Simulation summary

According to r²SCAN ΔSCF on r²SCAN+rVV10 geometries, a surface Ni atom (bonded to 6 Al and 4 Ni, and to Ti of the adsorbate; 0.2 Å below the adsorbate-free surface's top heavy atom) beside intact adsorbed TiCl4 on bare NiAl(110) (coverage 1.08 per nm²) (remark: its lab check passed, but had no case like this) has a Ni 2p3/2 core-level binding energy (CLBE, Fermi-level reference, aligned to one measured peak) of 853.50 eV, a Ni 2p3/2 relative binding energy (substrate line set to zero) of 0.63 eV, a ΔBE_initial(Ni 2p3/2) vs. substrate peak of 0.71 eV and a screening component of the substrate-referenced nickel 2p3/2 binding-energy shift of -0.08 eV.
At the RPBE ΔSCF on r²SCAN+rVV10 geometries level, a surface Ni atom (bonded to 4 Si, and to Cl of the adsorbate; 0.3 Å above the adsorbate-free surface's top heavy atom) beside intact adsorbed HfCl4 on bare NiSi(010), in the setting Pnma, whose b is the shortest axis (coverage 0.89 per nm²) (remark: its lab check passed, but had no case like this; the thin slab distorts; the surface is metastable, as it has a lower form; its calibration, in a metal, may not carry over) shows a Ni 2p3/2 core-level binding energy (CLBE, Fermi-level reference, aligned to one measured peak) of 852.86 eV.